Calculated properties

formula  space group  system  method  remark  result
Hf2PtS2Se4  Cm  -  r2SCAN+D3(BJ)  -  volume 23 Å³/atom
Ge2Pb2Sn  Imm2, no. 44  -  DFT (r2SCAN)  -  formation energy 0.2 eV/atom
Si2WZr2  P4/mbm, no. 127  under biaxial strain of +1.6% in the (001) plane  LAK  -  theoretical band gap 0.0 eV
Ag4Al6IrNi  P4mm, no. 99  -  DFT (r2SCAN)  -  density of states within about 0.4 eV of the Fermi level 0.299 states/eV per atom
Fe5Al3  Cmmm  +0.75% uniaxial strain along [001]  DFT (r2SCAN)  doubtful: it relaxed to a cell whose proportions differ from the given one's by over 8%  reflectance at 589 nm 50.27 %; refractive index at 589 nm 3.003; extinction coefficient at 589 nm 2.852; refractive index at 193 nm 1.887; extinction coefficient at 193 nm 2.024
CdHg2MgSe4  Fmm2, no. 42  -  hybrid DFT (HSE06)  -  theoretical band gap 1.1 eV
AsIn5Sb4  R-3m, no. 166  under 4 GPa  PET-MAD-S 1.6 (machine-learned potential)  -  volume 25 Å³/atom
Li2AgP  Cmcm  -  PET-OMAD-S (machine-learned potential)  -  lowest optical phonon at the zone centre (negative if imaginary) 37.73 cm⁻¹